Computed values

## HfO2 (Pca21), Al on Hf's site next to Sc on Hf's site
DFT-HSE06 results
remark: the host may rearrange around Al_Hf–Sc_Hf(0)
metastable transition level above valence band (0/-1): 1.80 eV
metastable transition level below conduction band (0/-1): 4.28 eV